Simulation summary

Compound; Symmetry; Case; Functional; Remark; Result; experiment
In2GeSiO7; Cm; neutral H interstitial, supercell size: 33 atoms, reference: pure elements; DFT (PBEsol); -; formation energy 0.65 eV; -
Ni2CdO4; I4_1/a; substitutional Ga on the Cd site, 1 out of 4; hybrid DFT (HSE06); -; "net spin moment of the cell 9 μB; largest spin moment on one atom 1.175 μB"; -
ordered PbS0.75Se0.25; Pmmm; -; SevenNet-0 (machine-learned potential); -; formation energy -0.55 eV/atom; -
alpha-WP2; -; (100)-oriented surface, 11.2 Å thick film; DFT (PBE); -; "mean distance to the nearest neighbour 2.424 Å; distance between the film's outermost nuclei 9.525 Å; shortest distance between two atoms 2.253 Å"; -
thortveitite-type Mg2As2O7; -; (110)-oriented surface, 5.1 Å thick film; DFT (PBEsol); -; ionization energy 7.67 eV; -
AsP; C2; isolated sheet, 3L; PBE+rVV10L; -; electron affinity 4.30 eV; -
SnSi3O8; Cmmm; neutral Si vacancy (site 2 of 2), 24-atom cell; DFT (r2SCAN); -; "mean outward shift of the defect site's first shell of neighbours 0.126 Å; largest shift of a host atom 0.147 Å"; -
CdHgTe2; R3m; (11-20) surface, 9.4 Å film; DFT (PBE); -; electron affinity 4.24 eV; -
Ca3GeS; Pnma; -; DFT (r2SCAN); -; "lattice constant a 7.672 Å; lattice constant b 10.22 Å; lattice constant c 7.077 Å"; -
Zn4Sn2SiGeN8; P1; -; DFT (r2SCAN); -; mean electron effective mass 0.18 m_e; -
VS; Pnma; -; DFT (PBE); -; formation energy -0.91 eV/atom; VS (B8, P63/mmc): formation enthalpy -188 kJ/mol, or -0.974 eV/atom (298 K)
NiAl2; Immm; -; DFT-LDA; -; computed band gap 0.00 eV; -
NaBiSSe; R3m; (11-20)-oriented surface, 4.1 Å thick film; HSE06@PBE; -; computed band gap 2.89 eV; -
YScNb2O8; P2; -; HSEsol; -; computed band gap 5.12 eV; -
PbSb2Te4; -; sheet; LAK; -; computed band gap 1.04 eV; -
C54-TiSi2; -; neutral Si vacancy, supercell of 36 atoms, under silicon-rich conditions; MACE-MPA-0 (machine-learned potential); -; formation energy 2.06 eV; -
ordered RuGe0.5Si0.5; P2_1; (100)-oriented surface, 19.2 Å thick film; DFT (PBE); -; work function 4.59 eV; -
MgCdS2; R-3m; In substituting for Cd, 1 in 7; DFT (r2SCAN); -; "lattice constant a 3.777 Å; lattice constant c 18.56 Å; mean distance from the doped site to its 6 nearest neighbours 2.723 Å; change in volume per atom 0.649 %"; -
GaAlO3; Cm; neutral Ga vacancy (6-fold site), supercell size: 30 atoms, reference: pure elements; MACE-MPA-0 (machine-learned potential); -; formation energy 9.55 eV; -
CsRbNiF6; F-43m; Ba substituting for Rb, 1 in 4; DFT (PBEsol); -; "lattice constant a 8.581 Å; mean distance from the doped site to its 12 nearest neighbours 2.880 Å; change in volume per atom -2.876 %"; -
monoclinic HfO2; -; substitutional Cu on the Hf site, 1 out of 8; DFT (PBEsol); -; "net spin moment of the cell 1 μB; largest spin moment on one atom 0.385 μB"; -
ordered Ta0.25Nb0.75N; Imm2; substitutional Bi on the Nb site (site 2 of 2), 6.67% Bi-doped; DFT (r2SCAN); -; "lattice constant a 2.984 Å; lattice constant b 11.28 Å; lattice constant c 5.174 Å; mean distance from the doped site to its 6 nearest neighbours 2.424 Å; change in volume per atom 2.271 %"; -
ilmenite ZnSnO3; -; (0001)-oriented surface, 19.1 Å thick film; DFT (PBE); -; ionization energy 6.88 eV; -
BaCaH4Ge2O8; I-4; -; WC; -; mean electron effective mass 0.42 m_e; -
CdMnTe2; P-3m1; (11-20)-oriented surface, 4.1 Å thick film; revPBE; -; largest spin moment on one atom 4.603 μB; -
InGaO3; P6_3/mmc; -; DFT (PBE); -; "computed widest gap near the Fermi level 1.300 eV; computed gap between filled and empty levels 1.300 eV"; InGaO3 (β-Ga2O3 type, C2/m): band gap 3.3 eV (approximate)
marcasite-type FeSe2; -; (100)-oriented surface, 16.5 Å thick film; SCAN; doubtful: it includes the strain energy of another functional's geometry; surface energy 1.79 J/m2; -
Ge3N4; I-43d; substitutional S on the N site, 1 out of 16; PBE+D3(BJ); -; "computed widest gap near the Fermi level 1.247 eV; computed gap between filled and empty levels 0.000 eV"; -
HgS; P63mc; (10-10) surface, 7.2 Å film; DFT (PBEsol); -; surface energy 0.31 J/m2; -
CuO; P42/mmc; (101) surface, 10.1 Å film; DFT (PBE); -; surface energy 0.80 J/m2; -
CoAl6; Immm; (010)-oriented surface, 9.4 Å thick film; PET-OMat-S (machine-learned potential); -; surface energy 1.12 J/m2; -
Al2GaAs3; Cc; neutral Al-on-Ga antisite, supercell size: 36 atoms, reference: pure elements; PBE+D4; doubtful: it includes the strain energy of another functional's geometry; formation energy -0.26 eV; -